{"compound": "bare (100) face of TiN", "system": "Co(CO)3(NO) adsorbed on a full inhibitor layer of aniline (bound by aniline → C6H6N* + ½ H2; 4.5 per nm²), 1.78 nm² cell", "method": "r2SCAN+rVV10", "shortest distance from the molecule's O to an inhibitor's H [Å]": 2.58, "height of the precursor's Co above the undisturbed layer's top heavy atom [Å]": 3.7, "net Bader charge of the adsorbed molecule [e]": -0.02}
{"compound": "pristine W(110)", "system": "W(CO)6 adsorbed on a full inhibitor layer of aniline (bound by aniline → C6H6N* + ½ H2; 2.7 per nm²), 1.48 nm² cell", "method": "r2SCAN+rVV10", "shortest distance from the molecule's O to an inhibitor's H [Å]": 2.48, "height of the precursor's W above the undisturbed layer's top heavy atom [Å]": 1.6, "net Bader charge of the adsorbed molecule [e]": -0.06}